Relaxed structures from a DFT study of Ge on Al's site at the threading edge (a-type) dislocation in AlN (P63mc)

They can include metastable forms and reference structures, such as a clean host or a free molecule. Learned potentials proposed many of the starting structures, and made any amorphous part.

The defect in the dipole's cell (Al339GeN340, charge -1), relaxed in r2SCAN:
680
Lattice="26.4386 0 -0.0002 1.6211 26.9622 -0.0001 0 0 9.9566" pbc="T T T"
Al 20.021 21.758 0.036
N 8.997 9.065 1.824
N 22.24 16.188 1.827
N 23.613 18.912 1.835
N 22.158 0.139 1.898
N 18.887 0.197 1.902
N 25.459 0.24 1.897
N 2.347 0.417 1.896
N 15.551 0.401 1.899
N 5.666 0.597 1.898
N 12.235 0.595 1.9
N 8.952 0.681 1.901
N 20.548 2.82 1.896
N 23.778 2.82 1.896
N 0.611 2.922 1.897
N 17.3 2.915 1.9
N 3.927 3.095 1.899
N 13.991 3.104 1.901
N 7.287 3.308 1.902
N 10.636 3.32 1.904
N 18.995 5.527 1.895
N 22.172 5.477 1.893
N 25.356 5.51 1.895
N 2.142 5.631 1.899
N 15.788 5.657 1.901
N 5.435 5.849 1.907
N 12.5 5.885 1.91
N 8.976 6.256 1.935
N 20.66 8.193 1.886
N 23.722 8.175 1.886
N 17.621 8.304 1.886
N 26.777 8.257 1.886
N 3.342 8.442 1.884
N 14.64 8.496 1.883
N 6.226 8.731 1.86
N 11.773 8.777 1.859
N 22.205 10.879 1.876
N 25.192 10.917 1.878
N 19.227 10.974 1.877
N 1.701 11.095 1.882
N 16.296 11.179 1.881
N 4.605 11.351 1.877
N 13.392 11.405 1.873
N 7.497 11.614 1.862
N 10.493 11.632 1.86
N 20.742 13.62 1.866
N 23.7 13.57 1.865
N 26.614 13.748 1.877
N 17.844 13.872 1.878
N 3.078 14.002 1.881
N 14.923 14.072 1.875
N 6.002 14.225 1.875
N 8.995 14.31 1.872
N 11.992 14.255 1.872
N 25.129 16.371 1.867
N 19.395 16.564 1.879
N 1.556 16.658 1.882
N 16.456 16.751 1.872
N 4.492 16.867 1.88
N 13.503 16.91 1.876
N 7.485 16.978 1.878
N 10.503 16.991 1.878
N 21.086 19.226 1.903
N 26.385 19.288 1.873
N 18.078 19.417 1.862
N 2.891 19.501 1.878
N 5.918 19.626 1.882
N 15.081 19.562 1.879
N 8.979 19.679 1.883
N 12.043 19.657 1.882
N 24.083 21.757 1.91
N 19.975 21.993 1.915
N 27.404 22.025 1.896
N 4.186 22.208 1.891
N 16.821 22.163 1.892
N 7.369 22.313 1.89
N 10.528 22.341 1.89
N 13.675 22.289 1.89
N 22.126 24.402 1.903
N 25.5 24.502 1.899
N 2.405 24.71 1.894
N 18.71 24.679 1.893
N 5.694 24.88 1.894
N 15.412 24.86 1.896
N 8.942 24.978 1.895
N 12.168 24.972 1.895
Al 19.515 18.417 2.444
Al 22.595 20.478 2.422
Al 18.402 21.203 2.434
Al 20.325 23.677 2.439
Al 22.157 1.947 2.474
Al 18.909 2.001 2.475
Al 25.429 2.038 2.475
Al 2.3 2.206 2.477
Al 15.61 2.188 2.477
Al 5.638 2.396 2.478
Al 12.284 2.394 2.478
Al 8.964 2.491 2.478
Al 20.571 4.617 2.478
Al 23.767 4.617 2.478
Al 0.552 4.713 2.48
Al 17.366 4.711 2.48
Al 3.827 4.879 2.483
Al 14.105 4.891 2.483
Al 7.182 5.093 2.504
Al 10.746 5.11 2.502
Al 19.103 7.323 2.482
Al 22.183 7.271 2.482
Al 25.273 7.303 2.483
Al 1.908 7.42 2.486
Al 16.057 7.451 2.485
Al 4.914 7.612 2.488
Al 13.075 7.649 2.487
Al 7.754 7.919 2.491
Al 10.264 7.954 2.498
Al 20.687 9.985 2.48
Al 23.706 9.963 2.482
Al 26.715 10.047 2.484
Al 17.7 10.103 2.481
Al 3.237 10.237 2.483
Al 14.766 10.3 2.479
Al 6.141 10.507 2.478
Al 11.868 10.551 2.477
Al 9.002 10.763 2.476
Al 22.201 12.657 2.475
Al 25.196 12.692 2.482
Al 19.227 12.765 2.476
Al 1.701 12.884 2.481
Al 16.322 12.988 2.476
Al 4.608 13.139 2.48
Al 13.407 13.195 2.476
Al 7.521 13.364 2.481
Al 10.485 13.382 2.48
Al 23.691 15.315 2.48
Al 20.719 15.393 2.467
Al 26.654 15.515 2.489
Al 17.865 15.69 2.469
Al 3.092 15.794 2.48
Al 14.94 15.872 2.473
Al 6.02 16 2.481
Al 11.989 16.031 2.478
Al 9.001 16.08 2.48
Al 22.201 17.896 2.452
Ge 25.08 18.134 2.466
Al 1.506 18.445 2.486
Al 16.551 18.555 2.462
Al 4.444 18.653 2.478
Al 13.546 18.698 2.474
Al 7.465 18.759 2.479
Al 10.511 18.773 2.478
Al 25.842 21.074 2.465
Al 2.635 21.276 2.473
Al 15.229 21.349 2.467
Al 5.809 21.409 2.474
Al 12.096 21.443 2.474
Al 8.96 21.465 2.475
Al 23.831 23.575 2.455
Al 27.224 23.815 2.466
Al 17.025 23.936 2.46
Al 4.09 23.993 2.471
Al 7.341 24.102 2.474
Al 10.556 24.13 2.474
Al 13.77 24.075 2.472
Al 22.129 26.232 2.466
Al 25.443 26.31 2.469
Al 18.794 26.447 2.466
Al 2.34 26.499 2.473
Al 15.48 26.646 2.473
Al 5.661 26.672 2.474
Al 8.946 26.775 2.474
Al 12.201 26.768 2.474
N 7.719 7.838 4.345
N 10.293 7.857 4.347
N 9.003 10.733 4.333
N 23.725 15.297 4.348
N 20.71 15.356 4.346
N 22.241 17.849 4.308
N 25.09 18.109 4.324
N 19.488 18.353 4.348
N 18.907 2.033 4.388
N 22.161 1.974 4.387
N 25.434 2.066 4.385
N 2.304 2.237 4.386
N 15.605 2.223 4.389
N 5.642 2.424 4.391
N 12.276 2.424 4.394
N 8.963 2.515 4.393
N 20.574 4.633 4.383
N 23.769 4.633 4.383
N 0.552 4.733 4.384
N 17.369 4.729 4.386
N 3.823 4.903 4.388
N 14.107 4.913 4.391
N 7.2 5.129 4.395
N 10.729 5.142 4.398
N 19.109 7.32 4.375
N 22.185 7.272 4.375
N 25.272 7.305 4.375
N 1.896 7.415 4.373
N 16.071 7.44 4.373
N 4.884 7.591 4.366
N 13.107 7.622 4.367
N 20.686 9.972 4.368
N 23.71 9.955 4.37
N 26.723 10.036 4.371
N 17.694 10.083 4.369
N 3.244 10.219 4.37
N 14.76 10.276 4.369
N 6.145 10.481 4.359
N 11.864 10.519 4.357
N 22.204 12.64 4.361
N 19.213 12.738 4.362
N 25.212 12.677 4.365
N 1.717 12.867 4.369
N 16.306 12.959 4.367
N 4.623 13.118 4.367
N 13.391 13.17 4.364
N 7.529 13.344 4.356
N 10.477 13.361 4.355
N 26.646 15.51 4.365
N 17.848 15.653 4.36
N 3.097 15.775 4.37
N 14.923 15.846 4.365
N 6.026 15.983 4.366
N 11.977 16.014 4.364
N 8.998 16.067 4.364
N 1.474 18.434 4.369
N 16.537 18.53 4.362
N 4.437 18.64 4.371
N 13.536 18.685 4.369
N 7.461 18.753 4.372
N 10.505 18.766 4.371
N 22.671 20.538 4.352
N 25.85 21.036 4.38
N 18.35 21.178 4.354
N 2.624 21.275 4.384
N 15.22 21.347 4.374
N 5.802 21.413 4.38
N 12.091 21.446 4.378
N 8.955 21.47 4.379
N 23.84 23.608 4.383
N 20.347 23.779 4.373
N 27.223 23.837 4.381
N 4.088 24.013 4.383
N 17.02 23.967 4.384
N 7.339 24.119 4.383
N 10.554 24.145 4.383
N 13.766 24.093 4.383
N 22.132 26.273 4.392
N 25.449 26.343 4.386
N 2.344 26.53 4.384
N 18.791 26.499 4.385
N 5.664 26.7 4.386
N 15.473 26.679 4.388
N 8.946 26.798 4.387
N 12.197 26.791 4.388
Al 5.426 5.856 4.944
Al 12.519 5.89 4.942
Al 8.991 6.31 4.864
Al 9 9.006 4.946
Al 23.547 18.941 4.936
Al 24.038 21.779 4.932
Al 18.88 0.219 4.962
Al 22.151 0.16 4.961
Al 25.456 0.266 4.961
Al 2.347 0.445 4.963
Al 15.553 0.424 4.967
Al 5.669 0.619 4.963
Al 12.24 0.611 4.964
Al 8.957 0.696 4.962
Al 20.545 2.834 4.964
Al 23.777 2.838 4.963
Al 0.61 2.945 4.963
Al 17.299 2.932 4.963
Al 3.927 3.12 4.961
Al 13.995 3.124 4.963
Al 7.29 3.334 4.956
Al 10.64 3.34 4.957
Al 18.999 5.533 4.963
Al 22.171 5.484 4.965
Al 25.352 5.52 4.964
Al 2.133 5.642 4.96
Al 15.8 5.664 4.959
Al 20.658 8.189 4.968
Al 23.719 8.172 4.968
Al 17.624 8.296 4.967
Al 26.774 8.251 4.969
Al 3.338 8.428 4.969
Al 14.648 8.479 4.967
Al 6.231 8.697 4.959
Al 11.771 8.739 4.96
Al 22.199 10.87 4.97
Al 25.196 10.904 4.973
Al 19.217 10.963 4.968
Al 1.712 11.077 4.971
Al 16.288 11.162 4.965
Al 4.62 11.328 4.968
Al 13.384 11.383 4.966
Al 7.513 11.585 4.965
Al 10.486 11.603 4.965
Al 23.697 13.549 4.974
Al 20.726 13.607 4.967
Al 26.629 13.724 4.973
Al 17.83 13.856 4.961
Al 3.098 13.979 4.97
Al 14.913 14.055 4.965
Al 6.021 14.205 4.969
Al 11.984 14.237 4.967
Al 9.001 14.295 4.967
Al 22.223 16.176 4.973
Al 25.113 16.331 4.982
Al 19.382 16.542 4.951
Al 1.567 16.638 4.976
Al 16.454 16.738 4.964
Al 4.503 16.85 4.972
Al 13.501 16.897 4.967
Al 7.491 16.968 4.97
Al 10.505 16.982 4.968
Al 21.067 19.121 4.98
Al 26.367 19.297 4.986
Al 18.095 19.398 4.969
Al 2.882 19.49 4.975
Al 5.915 19.622 4.971
Al 15.095 19.552 4.967
Al 8.982 19.678 4.969
Al 12.05 19.652 4.968
Al 27.385 22.05 4.96
Al 19.83 22.111 5.013
Al 4.179 22.221 4.967
Al 16.835 22.165 4.965
Al 7.369 22.323 4.967
Al 10.536 22.347 4.967
Al 13.692 22.291 4.966
Al 22.106 24.433 4.964
Al 25.482 24.53 4.958
Al 2.397 24.737 4.963
Al 18.712 24.713 4.979
Al 5.695 24.902 4.965
Al 15.424 24.872 4.965
Al 8.947 24.993 4.965
Al 12.177 24.983 4.965
N 6.226 8.73 6.838
N 11.773 8.777 6.837
N 8.997 9.065 6.802
N 7.498 11.614 6.84
N 10.493 11.632 6.838
N 20.741 13.624 6.844
N 23.696 13.571 6.847
N 22.236 16.2 6.825
N 25.124 16.364 6.844
N 19.388 16.558 6.839
N 23.631 18.925 6.772
N 21.051 19.217 6.833
N 18.071 19.409 6.842
N 24.112 21.78 6.834
N 19.929 22.001 6.786
N 22.156 0.138 6.878
N 18.886 0.194 6.879
N 25.46 0.242 6.875
N 2.347 0.418 6.874
N 15.553 0.399 6.879
N 5.666 0.597 6.876
N 12.236 0.594 6.878
N 8.952 0.68 6.879
N 20.547 2.82 6.875
N 23.778 2.82 6.875
N 0.611 2.922 6.875
N 17.3 2.914 6.878
N 3.927 3.095 6.877
N 13.992 3.104 6.88
N 7.287 3.308 6.88
N 10.636 3.32 6.882
N 18.995 5.527 6.874
N 22.172 5.477 6.872
N 25.356 5.51 6.873
N 2.142 5.631 6.878
N 15.789 5.657 6.879
N 5.435 5.849 6.885
N 12.5 5.885 6.888
N 8.975 6.256 6.913
N 20.659 8.193 6.864
N 23.721 8.175 6.864
N 17.621 8.304 6.864
N 26.777 8.257 6.865
N 3.343 8.442 6.862
N 14.64 8.496 6.861
N 22.204 10.88 6.855
N 25.191 10.918 6.858
N 19.226 10.975 6.856
N 1.702 11.094 6.86
N 16.295 11.179 6.858
N 4.606 11.35 6.855
N 13.392 11.405 6.852
N 26.618 13.743 6.856
N 17.842 13.871 6.853
N 3.08 14.001 6.86
N 14.923 14.072 6.854
N 6.003 14.224 6.853
N 8.996 14.31 6.85
N 11.992 14.255 6.851
N 1.559 16.656 6.862
N 16.454 16.75 6.852
N 4.493 16.865 6.858
N 13.502 16.909 6.854
N 7.485 16.977 6.857
N 10.503 16.991 6.856
N 26.389 19.296 6.857
N 2.896 19.498 6.859
N 5.919 19.625 6.86
N 15.08 19.561 6.855
N 8.98 19.679 6.861
N 12.042 19.656 6.86
N 27.409 22.036 6.86
N 4.187 22.208 6.866
N 16.819 22.16 6.85
N 7.369 22.313 6.867
N 10.529 22.341 6.866
N 13.677 22.288 6.864
N 22.129 24.392 6.886
N 25.503 24.508 6.875
N 2.406 24.712 6.871
N 18.71 24.675 6.884
N 5.695 24.881 6.872
N 15.411 24.859 6.871
N 8.942 24.978 6.873
N 12.168 24.971 6.873
Al 22.22 17.934 7.436
Al 25.869 21.052 7.439
Al 18.382 21.191 7.449
Al 2.635 21.276 7.445
Al 23.851 23.571 7.443
Al 27.227 23.816 7.444
Al 17.017 23.93 7.448
Al 4.09 23.993 7.448
Al 25.445 26.312 7.448
Al 2.341 26.5 7.45
Al 22.155 1.946 7.454
Al 18.909 1.999 7.455
Al 25.429 2.039 7.454
Al 2.301 2.207 7.455
Al 15.611 2.187 7.458
Al 5.638 2.396 7.456
Al 12.284 2.393 7.457
Al 8.964 2.491 7.456
Al 20.571 4.616 7.457
Al 23.766 4.617 7.457
Al 0.553 4.713 7.458
Al 17.366 4.71 7.458
Al 3.827 4.88 7.461
Al 14.105 4.891 7.462
Al 7.183 5.093 7.482
Al 10.746 5.11 7.48
Al 19.103 7.323 7.461
Al 22.183 7.271 7.46
Al 25.273 7.303 7.461
Al 1.908 7.42 7.465
Al 16.057 7.451 7.463
Al 4.914 7.612 7.466
Al 13.075 7.648 7.466
Al 7.754 7.919 7.469
Al 10.265 7.954 7.476
Al 20.687 9.985 7.459
Al 23.705 9.964 7.46
Al 26.715 10.048 7.462
Al 17.7 10.104 7.459
Al 3.238 10.236 7.461
Al 14.766 10.3 7.458
Al 6.141 10.507 7.456
Al 11.868 10.551 7.456
Al 9.002 10.763 7.454
Al 22.199 12.66 7.456
Al 25.196 12.695 7.46
Al 19.227 12.767 7.455
Al 1.702 12.884 7.46
Al 16.321 12.987 7.454
Al 4.609 13.138 7.458
Al 13.406 13.195 7.455
Al 7.522 13.364 7.46
Al 10.485 13.382 7.459
Al 23.704 15.33 7.458
Al 20.715 15.4 7.452
Al 26.636 15.523 7.459
Al 17.863 15.687 7.451
Al 3.089 15.794 7.46
Al 14.938 15.871 7.454
Al 6.02 15.999 7.46
Al 11.988 16.031 7.457
Al 9.001 16.08 7.459
Al 25.081 18.132 7.457
Al 19.496 18.397 7.463
Al 1.487 18.453 7.459
Al 16.543 18.552 7.456
Al 4.443 18.651 7.458
Al 13.545 18.698 7.454
Al 7.466 18.759 7.457
Al 10.511 18.773 7.456
Al 22.794 20.475 7.455
Al 15.227 21.349 7.451
Al 5.809 21.409 7.451
Al 12.096 21.444 7.452
Al 8.96 21.465 7.453
Al 20.337 23.646 7.467
Al 7.341 24.102 7.451
Al 10.556 24.13 7.452
Al 13.769 24.074 7.45
Al 22.127 26.227 7.452
Al 18.797 26.442 7.463
Al 15.48 26.645 7.453
Al 5.661 26.672 7.451
Al 8.946 26.775 7.452
Al 12.201 26.767 7.453
N 4.884 7.591 9.345
N 13.107 7.62 9.345
N 7.719 7.838 9.323
N 10.292 7.856 9.325
N 20.686 9.972 9.347
N 23.709 9.956 9.348
N 26.721 10.038 9.349
N 17.694 10.082 9.347
N 3.244 10.219 9.348
N 14.759 10.273 9.347
N 6.145 10.481 9.338
N 11.864 10.518 9.336
N 9.003 10.733 9.311
N 22.202 12.643 9.34
N 19.213 12.736 9.34
N 25.205 12.684 9.344
N 1.717 12.865 9.349
N 16.302 12.952 9.345
N 4.623 13.117 9.346
N 13.39 13.168 9.343
N 7.529 13.344 9.335
N 10.476 13.36 9.334
N 23.706 15.32 9.332
N 20.701 15.359 9.327
N 26.648 15.502 9.345
N 17.834 15.632 9.342
N 14.918 15.843 9.344
N 6.026 15.983 9.345
N 11.975 16.013 9.343
N 8.998 16.066 9.343
N 22.156 17.938 9.292
N 25.09 18.097 9.329
N 19.419 18.284 9.332
N 1.486 18.434 9.35
N 16.509 18.527 9.345
N 13.526 18.685 9.348
N 7.462 18.752 9.35
N 10.501 18.766 9.349
N 23.03 20.544 9.283
N 18.235 21.197 9.331
N 18.907 2.022 9.367
N 22.159 1.969 9.365
N 25.435 2.068 9.363
N 2.305 2.24 9.365
N 15.609 2.212 9.369
N 5.642 2.426 9.37
N 12.277 2.424 9.372
N 8.963 2.516 9.371
N 20.573 4.63 9.362
N 23.768 4.632 9.361
N 0.552 4.734 9.362
N 17.369 4.725 9.364
N 3.823 4.904 9.366
N 14.109 4.91 9.369
N 7.2 5.13 9.373
N 10.729 5.142 9.377
N 19.109 7.319 9.353
N 22.185 7.272 9.353
N 25.271 7.305 9.353
N 1.896 7.416 9.351
N 16.071 7.439 9.352
N 3.098 15.774 9.35
N 4.443 18.639 9.351
N 25.952 21.065 9.365
N 2.652 21.28 9.36
N 5.809 21.414 9.358
N 12.08 21.448 9.355
N 15.184 21.355 9.356
N 8.954 21.47 9.356
N 23.881 23.608 9.371
N 20.362 23.675 9.375
N 27.241 23.848 9.363
N 4.094 24.016 9.362
N 17.001 23.97 9.363
N 7.34 24.12 9.361
N 10.551 24.147 9.361
N 13.759 24.097 9.362
N 22.131 26.255 9.372
N 25.455 26.349 9.365
N 2.349 26.536 9.363
N 18.799 26.462 9.372
N 5.666 26.702 9.365
N 15.471 26.68 9.367
N 8.946 26.799 9.365
N 12.196 26.793 9.366
Al 8.991 6.31 9.843
Al 18.879 0.202 9.94
Al 22.149 0.152 9.937
Al 25.459 0.269 9.939
Al 2.349 0.449 9.941
Al 15.562 0.404 9.943
Al 5.67 0.621 9.941
Al 12.24 0.612 9.942
Al 8.957 0.698 9.941
Al 20.544 2.83 9.942
Al 23.776 2.836 9.941
Al 0.61 2.946 9.941
Al 17.3 2.927 9.941
Al 3.928 3.122 9.94
Al 13.997 3.119 9.94
Al 7.29 3.335 9.934
Al 10.64 3.34 9.935
Al 18.999 5.532 9.942
Al 22.17 5.483 9.943
Al 25.351 5.519 9.942
Al 2.133 5.643 9.938
Al 15.801 5.662 9.937
Al 5.426 5.856 9.922
Al 12.52 5.888 9.921
Al 20.658 8.189 9.946
Al 23.719 8.173 9.946
Al 17.624 8.294 9.946
Al 26.773 8.252 9.947
Al 3.338 8.428 9.947
Al 14.648 8.477 9.945
Al 6.231 8.698 9.938
Al 11.771 8.738 9.938
Al 9 9.006 9.924
Al 22.199 10.872 9.947
Al 25.193 10.909 9.949
Al 19.217 10.962 9.946
Al 1.712 11.076 9.949
Al 16.286 11.158 9.944
Al 4.62 11.328 9.946
Al 13.383 11.382 9.944
Al 7.513 11.585 9.943
Al 10.486 11.603 9.943
Al 20.726 13.613 9.943
Al 23.689 13.566 9.945
Al 26.628 13.724 9.947
Al 17.826 13.847 9.94
Al 3.097 13.979 9.947
Al 14.913 14.054 9.942
Al 6.02 14.204 9.947
Al 11.984 14.237 9.945
Al 9.001 14.295 9.945
Al 22.198 16.238 9.921
Al 25.115 16.349 9.918
Al 19.366 16.537 9.934
Al 1.565 16.639 9.945
Al 16.453 16.738 9.937
Al 4.503 16.85 9.949
Al 13.5 16.898 9.945
Al 7.491 16.968 9.948
Al 10.504 16.982 9.946
Al 23.545 18.927 9.899
Al 26.359 19.293 9.908
Al 18.088 19.414 9.923
Al 20.942 19.382 9.893
Al 2.889 19.493 9.946
Al 5.918 19.623 9.948
Al 15.084 19.559 9.943
Al 8.981 19.678 9.948
Al 12.045 19.654 9.946
Al 24.17 21.784 9.937
Al 27.433 22.061 9.942
Al 4.192 22.225 9.945
Al 16.811 22.172 9.947
Al 7.372 22.324 9.946
Al 10.531 22.349 9.946
Al 13.676 22.295 9.946
Al 22.097 24.391 9.933
Al 25.497 24.539 9.936
Al 18.745 24.628 9.941
Al 2.406 24.745 9.941
Al 5.698 24.905 9.943
Al 15.422 24.874 9.943
Al 8.947 24.995 9.943
Al 12.174 24.986 9.943
